Calculated properties

Sr4CaB3PN5 (Pm), middle pair; LDA (remark: doubtful: it includes the strain energy of another functional's geometry); pair association energy (negative favors association) -1.405 eV
ordered PdAl0.875Ga0.125 (Cmmm), middle pair; vdW-DF2 (remark: doubtful: it includes the strain energy of another functional's geometry); pair association energy (negative favors association) -0.005 eV
As14In2Te19 (P1), middle pair; rMS-RPBEl (remark: doubtful: it includes the strain energy of another functional's geometry); pair association energy (negative favors association) -0.254 eV
Co2S25 (P1), close pair; LDA (remark: doubtful: it includes the strain energy of another functional's geometry); pair association energy (negative favors association) -1.386 eV